{"compound": "BaPd2Zn2", "space_group": "I4/mmm", "method": "r2SCAN+rVV10", "crystal density [g/cm³]": 7.68, "energy relative to the most stable decomposition products [meV/atom]": 64, "E_coh per atom [eV atom⁻¹]": 3.40, "DOS at the Fermi level [per eV per atom]": 0.34}
{"compound": "Mg3PON3(010) slab", "space_group": "Pmn21", "method": "r2SCAN+rVV10", "γ_surf [J m-2]": 1.76}
{"compound": "ordered Hf0.75Zr0.25N", "space_group": "R-3m", "method": "r²SCAN", "net magnetization [Bohr magnetons per atom]": 0.00}
{"compound": "LaSnSbO6", "space_group": "P312", "method": "r²SCAN", "volume per atom [Å³ per atom]": 14.3}
{"compound": "Cs24Pr8GaSb15O48", "space_group": "P3m1", "method": "r²SCAN", "volume per atom [Å³ per atom]": 23.4}
{"compound": "YCuSn intermetallic", "space_group": "P63mc", "system": "(10-12) facet", "method": "r²SCAN", "remark": "on the Cu side of (10−12), C next to Y, H to Cu and Y", "r2SCAN CH4* dissociation barrier [eV]": 0.92, "r²SCAN barrier height Eb for dissociative chemisorption of gaseous CH4 [eV]": 0.677, "energy of the CH4 dissociation transition state with the r2SCAN functional [eV]": 0.68}
{"compound": "HfZrO4", "space_group": "P21", "system": "neutral O vacancy, O-rich", "method": "r²SCAN", "E_form [eV]": 6.37}
{"compound": "zinc-blende MgS", "method": "HSE06", "computed bandgap energy [eV]": 4.52}
{"compound": "rubidium lead fluoride Rb3PbF6", "space_group": "P21/c", "method": "HSE06", "volume per atom [Å³ per atom]": 21.9}
{"compound": "CrP2O7", "space_group": "P21", "method": "r2SCAN+rVV10", "modulus of rigidity (G) [GPa]": 47, "Young's modulus [GPa]": 115}
{"compound": "RbCuTe2", "space_group": "P21/c", "system": "(11-1) surface", "method": "r2SCAN+rVV10", "γ_surf [J m-2]": 0.26}
{"compound": "stannite CuZn2InS4", "system": "Mg_In", "method": "the study of a defect (r2SCAN, along one configuration coordinate)", "full width at half height of the defect luminescence band at 300 K [eV]": 0.18}